Simulation summary

ordered AlP$_{0.5}$As$_{0.5}$ in R3m, No. 160, -1% (0001) biaxial strain
functional: GGA-PBEsol
static dielectric constant ε$_{0}$: 10.9

CdI2-type magnesium bromide, -1% (0001) biaxial strain
functional: PBE+D3(BJ)
static dielectric constant ε$_{0}$: 6.1

8H-silicon carbide
functional: GGA-PBEsol
static dielectric constant ε$_{0}$: 10.6
observed: SiC (6H, P63mc): static permittivity 9.7 (298 K)

CsBa$_{2}$PBr$_{2}$ in P$\bar{6}$m2, No. 187
functional: DFT-LDA
remark: doubtful
static dielectric constant ε$_{0}$: 11.3

GaSc$_{2}$N$_{3}$ in P3m1, No. 156
functional: GGA-PBEsol
static dielectric constant ε$_{0}$: 12.6

zirconium silicate in I4$_{1}$/a, No. 88, lattice fixed to that of ZrGeO$_{4}$
functional: GGA-PBEsol
static dielectric constant ε$_{0}$: 18.3
observed: unstrained ZrSiO4 (zircon, I41/amd): static permittivity 12 (293 K)

ordered AlSeCl$_{0.5}$Br$_{0.5}$ in Pmm2, No. 25, under biaxial strain of +2.4% in the (001) plane, other dimensions fixed
functional: PBE+D3(BJ)
static dielectric constant ε$_{0}$: 25.3

B1 magnesium sulfide, +3.6% shear deformation between [001] and [110]
functional: GGA-PBE
static dielectric constant ε$_{0}$: 16.4
observed: unstrained MgS (rock salt, Fm-3m): static permittivity 11